| formula | space group | theory | result |
|---|---|---|---|
| V4AuGeC2 | P-6m2 | r2SCAN meta-GGA | EFG Vzz (C) 0.05 ×10²¹ V/m² |
| Sr2AgAu2 | Immm | r2SCAN meta-GGA | EFG Vzz (Au) 24.3 ×10²¹ V/m²; asymmetry parameter η of the Au EFG tensor 0.35; absolute value of the nuclear quadrupole coupling constant of gold 321 MHz; position of the highest-frequency peak in the gold NQR spectrum 164 MHz |